| crystal | space group | case | method | remark | result | expt. |
|---|---|---|---|---|---|---|
| TiH₂ (titanium(II) hydride) | - | (111)-oriented film, around 8 Å in thickness | DFT-r2SCAN | - | work function 4.09 eV | - |
| MoSeTe | Pnma, No. 62 | - | PET-OMat-S+D3(BJ) (machine-learned potential) | - | volume 22.3 Å³ per atom | - |
| GaAlNAs | P3m1 | neutral Al-on-Ga antisite, 36-atom cell, from the pure elements | SevenNet-l3i5 (machine-learned potential) | - | defect formation energy -0.73 eV | - |
| Ge₃H | - | two-dimensional crystal | DFT-PBE | - | electron affinity 3.56 eV | - |
| thortveitite-type cadmium diarsenate (110) | C2/m, No. 12 | 5.6 Å thick | DFT-PBE | - | surface energy 0.46 J/m² | - |
| CoO₂Pt delafossite | - | substitutional N on the O site, 12.5% N-doped | revPBE | doubtful | density of states within about 0.4 eV of the Fermi level 0.345 states/eV per atom | - |
| hcp aluminium (11-20) | P6₃/mmc, No. 194 | 7.1 Å thick | EAM (force field) | - | surface energy 0.78 J/m² | Al (Fm-3m): mean surface energy = 0.98 J/m² (crystal-vapor) |
| HgPbTe₂ | R3m, No. 160 | two-dimensional crystal, 1 monolayer | r2SCAN+D3(BJ) | - | mean electron mass 0.08 electron masses | - |
| PtAu3 | C2/m | (010) surface, 7.1 Å film | RPBE | - | work function 4.61 eV | - |
| hcp cobalt metal | - | - | DFT-PBE | - | net moment 1.62 μB per atom | saturation moment per atom = 1.7 μB (hcp) |
| Na2Sb2TeSe3 | Pm | - | DFT (LDA) | - | volume 25.7 Å³ per atom | - |
| half-Heusler yttrium platinum antimonide | - | substitutional Sn on the Sb site, site fraction 1/8 | PET-OMat-S+D3(BJ) (machine-learned potential) | - | substitution energy 0.34 eV | - |